Computed values

[r2SCAN ΔSCF on r2SCAN+rVV10 geometries] non-crystalline SiO2 carrying 4.1 OH per nm² of surface, surface O atom (bonded to Si, and to Si of the adsorbate; 0.4 Å below the adsorbate-free surface's top heavy atom) beside the adsorbed product of the step O-H* + SiMe3(OEt) → O-SiMe2(OEt)* + CH4, coverage 0.69 per nm² (remark: its lab check passed, but had no case like this; one small patch, and a learned potential made the glass; the surface is metastable, as it has a lower form; the product may have lower forms): O 1s XPS binding energy referred to the vacuum level of the surface before adsorption and calibrated to a single measured peak = 537.78 eV, O 1s binding energy shift relative to the substrate peak = -0.43 eV, ΔBE_initial(O 1s) vs. substrate peak = -0.43 eV, final-state relaxation term in BE(O 1s) − BE(substrate O 1s) = 0.00 eV